Computed values

Formula  Space group  Functional  ΔEf [eV atom⁻¹]
V₂MoB₄ (vanadium molybdenum boride)  Immm  r2SCAN  -0.7
CaMg₃O₄ (calcium magnesium oxide)  Pmmm  r2SCAN  -2.9
intermetallic Zr₃TaZn₈  R3m  r2SCAN  -0.3
C14H9BrN4O  C2/m  r2SCAN+rVV10  0.0